According to r2SCAN+rVV10, a film of P4_2/m La2Pd2O5(100) on Pnma SrZnO2(001) has an interface separation energy of 1.66 J/m², a d_min (film–substrate) of 2.37 Å and an interfacial dipole of -0.122 eV.

According to r2SCAN+rVV10 with HSE06 band edges, Fm-3m TiN(100) on I-4 ZnAl2Te4(100) (remark: this method failed a lab check: a barrier's change between two metals on one substrate) has an E_c − E_F at the interface of 1.65 eV and an E_F − E_v at the interface of 0.546 eV.

At the r2SCAN+rVV10 level, a film of P6/mmm LaZn5(0001) on Pnma GeSe(100) shows a d_min (film–substrate) of 2.47 Å and an interfacial dipole of -0.438 eV.

At the r2SCAN+rVV10 level, a film of P6_3/mmc Hf(0001) on Pm-3m Sc3InN(111) shows an interface separation energy of 4.31 J/m², a d_min (film–substrate) of 2.25 Å and a ΔΦ (film relative to the substrate) of 0.135 eV.